First-principles data

compound, space group, system, functional, remark, result
Sn₂MoTe₆, C2/m, -, DFT-LDA, doubtful: it includes the strain energy of another functional's geometry, formation energy per atom -0.08 eV/atom
Ti₄Zr₃N₇, R3m, uniaxial strain ε = -1.5% along [0001], DFT (PBE), -, density of states N(E) averaged over approximately EF ± 0.4 eV 0.394 states/eV per atom; strain energy 2.689 meV/atom; tension-positive uniaxial stress -5.338 GPa
AlW, P-6m2, fixed TiAl cell, PET-OMat-S (machine-learned potential), -, lowest optical phonon frequency at Γ (imaginary shown as negative) 188.1 cm^-1
Zn₂VGe, P4/mmm, -, SevenNet-0 (machine-learned potential), doubtful: it relaxed to a cell whose proportions differ from the given one's by over 8%, volume 14.7 A^3/atom
Ga₃In₃NAs₅, Pm, uniaxial strain ε = -0.8% along [001], DFT (PBEsol), -, calculated bandgap 0.00 eV
B2 ScCu, -, -, DFT (PBE), -, density of states N(E) averaged over approximately EF ± 0.2 eV 0.693 states/eV per atom; Fermi velocity averaged over the Fermi surface 4.804 10⁵ m/s
SiGe5, P3m1, -, MACE-MPA-0 (machine-learned potential), -, formation energy per atom 0.01 eV/atom
AlRuN2, R-3m, -, DFT (PBE), -, density of states N(E) averaged over approximately EF ± 0.2 eV 0.619 states/eV per atom; Fermi velocity averaged over the Fermi surface 2.817 10⁵ m/s